First-principles data

Formula & Case & Theory & Remark & Desorption energy of the gaseous product [eV] \\
\hline
(101) surface of α-cristobalite SiO2 with a single-silanol density of 4.9 nm⁻² & etch step (*O)3Si(CF3) + HF(g) + H2O(g) → (*O)2SiF(CF3) + *OH + H2O(g) (HF breaking the Si-O back bond, with H2O as the proton's relay), 1.63 nm² slab model & HSE06-D3(BJ)//r²SCAN+rVV10 with a ωB97M-V cluster correction & not checked against measurements; a better way to the gas may need less; the product is barely a minimum & 0.65 \\
Si(111) with one Cl bonded to every outermost Si atom & etch step (*Si)SiCl3 + *Si-Cl → *Si-*Si + SiCl4(g), where the two that stay were already bonded before the step (SiCl4 leaving, with a neighbour's Cl; once the site has reacted with 2 HCl), A = 1.15 nm² per surface cell & RPBE//r²SCAN+rVV10 & r2SCAN+rVV10 missed its lab check on desorption; a better way to the gas may need less; includes the strain of a crowded layer & -0.39 \\